r2SCAN gives Ag2CdGeO4 in C2/m, monoclinic a density of 7.17 g/cm³, an energy relative to the most stable decomposition products of 42 meV/atom and a cohesive energy per atom of 3.80 eV atom⁻¹.

r2SCAN predicts that Ta7B2 in Pmmm, orthorhombic has a density of 15.79 g/cm³, an energy relative to the most stable decomposition products of 25 meV/atom, a cohesive energy per atom of 7.96 eV atom⁻¹ and a N(EF) of 0.71 per eV per atom.

r2SCAN gives CoVWN4 in P3m1 a density of 8.13 g/cm³, an energy relative to the most stable decomposition products of 74 meV/atom, a cohesive energy per atom of 5.73 eV atom⁻¹ and a N(EF) of 0.11 per eV per atom.

r2SCAN gives Ca2CoH4 in I4/mmm, tetragonal a density of 2.70 g/cm³, a cohesive energy per atom of 3.06 eV atom⁻¹ and a N(EF) of 0.122 per eV per atom.

r2SCAN gives V2AsSe in P-6m2, hexagonal a density of 6.05 g/cm³, an energy relative to the most stable decomposition products of 64 meV/atom and a cohesive energy per atom of 4.48 eV atom⁻¹.

r2SCAN predicts that Al9P in Cmcm, orthorhombic has a density of 2.60 g/cm³, an energy relative to the most stable decomposition products of 66 meV/atom, a cohesive energy per atom of 3.65 eV atom⁻¹ and a N(EF) of 0.29 per eV per atom.

r2SCAN+rVV10 predicts that Al5BiP4 in R-3m has a density of 3.43 g/cm³, an energy relative to the most stable decomposition products of 97 meV/atom, a cohesive energy per atom of 4.03 eV atom⁻¹ and a N(EF) of 0.14 per eV per atom.

r2SCAN+rVV10 gives CmPS3 in P21/c, monoclinic a density of 5.58 g/cm³, an energy relative to the most stable decomposition products of 100 meV/atom and a cohesive energy per atom of 4.60 eV atom⁻¹.

r2SCAN+U+rVV10 predicts that TiTaF7 in Fmmm, orthorhombic has a density of 4.28 g/cm³.

r2SCAN+rVV10 gives CeNb2Sb4 in C2/m a density of 7.88 g/cm³, an energy relative to the most stable decomposition products of 253 meV/atom, a cohesive energy per atom of 4.54 eV atom⁻¹ and a N(EF) of 0.69 per eV per atom.

r2SCAN+U+rVV10 gives GaSb3O6 in P21/c, monoclinic (no spin) a density of 6.05 g/cm³.

r2SCAN gives SrScO2 in P21/m, monoclinic a density of 3.45 g/cm³, an energy relative to the most stable decomposition products of 45 meV/atom, a cohesive energy per atom of 6.02 eV atom⁻¹ and a N(EF) of 0.17 per eV per atom.

PBEsol gives Cu6PdAl7Se14 in P-4m2, tetragonal a density of 4.93 g/cm³, an energy relative to the most stable decomposition products of 41 meV/atom and a N(EF) of 0.12 per eV per atom.

r2SCAN+rVV10 gives RuIrO4 in Cmmm, orthorhombic a density of 9.46 g/cm³, a cohesive energy per atom of 5.40 eV atom⁻¹ and a N(EF) of 0.344 per eV per atom.

r2SCAN+U predicts that MgFeHfVO6 in R3, rhombohedral has a density of 6.25 g/cm³ and an energy relative to the most stable decomposition products of 62 meV/atom.

r2SCAN+U predicts that NiIn2O5 in C2/m, monoclinic has a density of 6.65 g/cm³ and an energy relative to the most stable decomposition products of 96 meV/atom.